Calculated properties

SrO-terminated tetragonal SrTiO3(001), hydroxylated and reconstructed, with bridging OH (two Sr each) and lattice OH, and Cl in place of 5.0 OH per nm², A = 1.21 nm² per surface cell by r2SCAN+rVV10 (remark: a rebuilt layer, which a real surface needn't reach) => number of broken back bonds per cell 5
initially bare Ge(100), with buckled dimers (p(2×2)), after adsorbing 9.4 I per nm², 1.28 nm² cell by r2SCAN+rVV10 (remark: a rebuilt layer, which a real surface needn't reach) => number of broken back bonds per cell 8
initially bare Ir(100), after adsorbing 10.2 I per nm², 1.18 nm² cell by r2SCAN+rVV10 (remark: a rebuilt layer, which a real surface needn't reach) => number of broken back bonds per cell 8
initially clean bixbyite Y2O3(111) after adsorption of 6.2 HBr/nm², A = 1.94 nm² per surface cell by r2SCAN+rVV10 (remark: a rebuilt layer, which a real surface needn't reach) => number of broken back bonds per cell 10
hexagonal La2O3(0001) + 11.6 HF/nm² (adsorbed on the bare surface), A = 1.20 nm² per surface cell by r2SCAN+rVV10 (remark: a rebuilt layer, which a real surface needn't reach) => number of broken back bonds per cell 35
hydroxylated monoclinic ZrO2(001), with 7.5 bridging OH per nm², after replacing 3.7 OH per nm² by F, A = 1.07 nm² per surface cell by r2SCAN+rVV10 => number of broken back bonds per cell 0
diamond(100)-(2×1), with one H on each dimer atom, after adsorbing 1.0 O per nm², A = 1.01 nm² per surface cell by r2SCAN+rVV10 (remark: a rebuilt layer, which a real surface needn't reach) => number of broken back bonds per cell 1
reconstructed α-cristobalite SiO2(101) with NH2, after adsorbing 4.9 HF per nm², A = 1.63 nm² per surface cell by r2SCAN+rVV10 (remark: the surface is metastable, as it has a lower form) => number of broken back bonds per cell 0
initially clean rutile GeO2(110) with 1.9 O atoms per nm² each replaced by 2 Br atoms, A = 1.07 nm² per surface cell by r2SCAN+rVV10 (remark: sensitive to the slab's thickness) => number of broken back bonds per cell 0
restructured C54 TiSi2(001) with 5.1 F nm⁻² adsorbed on the initially bare surface, A = 1.57 nm² per surface cell by r2SCAN+rVV10 (remark: a rebuilt layer, which a real surface needn't reach) => number of broken back bonds per cell 15
4H-SiC(000-1), with one H on each top C atom, after replacing 6.1 H per nm² by Cl, 0.98 nm² cell by r2SCAN+rVV10 (remark: on the hexagonally stacked one of this polytype's two terraces) => number of broken back bonds per cell 0
clean Rh(100) surface after uptake of 7.0 N atoms/nm², A = 1.15 nm² per surface cell by r2SCAN+rVV10 (remark: its electronic state is in doubt; r2SCAN+rVV10's magnetism here may be an artefact) => number of broken back bonds per cell 0
Si(100) slab with I surface coverage of 6.8 atoms per square nanometre, built from the bare p(2×2) surface with buckled dimers, A = 1.18 nm² per surface cell by r2SCAN+rVV10 => number of broken back bonds per cell 0
initially bare Si0.5Ge0.5(100)-p(2×2) with buckled dimers after adsorption of 1.6 H per nm², A = 1.23 nm² per surface cell by r2SCAN+rVV10 (remark: one random arrangement of the alloy) => number of broken back bonds per cell 0
clean (110) surface of rutile-phase SnO2 following HF adsorption to a coverage of 3.1 molecules/nm², A = 1.29 nm² per surface cell by r2SCAN+rVV10 (remark: sensitive to the slab's thickness) => number of broken back bonds per cell 0
I/ZrN(100) with 2.4 I atoms nm⁻² adsorbed on the originally clean surface, A = 0.84 nm² per surface cell by r2SCAN+rVV10 => number of broken back bonds per cell 0